{"formula": "Cd2As2O7", "sg": "P-1", "xc": "DFT (PBEsol)", "enthalpy of formation [eV per atom]": -1.28}
{"formula": "tetragonal ScPd14Au", "sg": "P4/mmm, no. 123", "xc": "hybrid DFT (HSE06)", "average DOS within approximately ±0.4 eV of the Fermi level [states/eV per atom]": 0.913}
{"formula": "NiB", "sg": "Cmcm", "case": "O substituting for B, 25% O", "xc": "PBEsol+DMFT", "highest long-lived on-site d-electron moment in the paramagnetic (PM) phase [Bohr magnetons]": 0.168, "maximum equal-time d-shell moment [Bohr magnetons]": 1.055}
{"formula": "tetragonal TiFe3Al2", "sg": "P4/mmm, no. 123", "case": "neutral C(i) defect, 24-atom supercell, referenced to the pure elements", "xc": "DFT (PBEsol)", "E_f [eV]": 1.34}
{"formula": "tetragonal YFeIrSi2(100) slab", "sg": "I-4m2, no. 119", "case": "thickness t = 8.0 Å", "xc": "hybrid DFT (HSE06)", "remark": "doubtful: it includes the strain energy of another functional's geometry", "surface energy σ [J/m^2]": 1.61}
{"formula": "trirutile Ta2VO6", "case": "Ga(V) defect, 1 in every 4 substituted", "xc": "PBEsol+DMFT", "remark": "not the ground state", "highest long-lived on-site d-electron moment in the paramagnetic (PM) phase [Bohr magnetons]": 2.887, "maximum equal-time d-shell moment [Bohr magnetons]": 2.994}
{"formula": "SnSi2Ge3", "sg": "P21", "case": "Nb substituting for Sn, 1 in 4", "xc": "MS-PBEl", "total spin moment per cell [Bohr magnetons]": 1, "maximum local spin moment [Bohr magnetons]": 0.718}
{"formula": "tetragonal Sr2Ti2AsSbOF2(100) slab", "sg": "I4mm, no. 107", "case": "thickness t = 6.1 Å", "xc": "DFT (PBEsol)", "average DOS within approximately ±0.2 eV of the Fermi level [states/eV per atom]": 0.544}